Simulation summary

Ir(111) slab, initially bare, with Cl surface coverage of 15.7 atoms per square nanometre, 0.76 nm² cell; r2SCAN+rVV10 (remark: a rebuilt layer, which a real surface needn't reach; from a provisional projection); mean ICOHP per Cl–Ir bond for added Cl coordinated to 2 Ir and lying more than 0.6 Å below at least one of them: -2.89 eV; mean chlorine–iridium bond order from ICOBI for added chlorine that is 2-fold coordinated by iridium and sits over 0.6 Å below at least one of those atoms: 0.41